Simulation summary

[MACE-MPA-0 (machine-learned potential)] WMoN (space group P2/m, monoclinic), under +1.5% shear between [010] and [100]: energy difference ΔE with respect to the unstrained lattice = 0.723 meV per atom, shear stress σ_s = 1.295 GPa
[PET-MAD-S 1.6+D3(BJ) (machine-learned potential)] CdI2-type HfSe2: lowest optical phonon frequency at Γ (imaginary shown as negative) = 112.8 cm^-1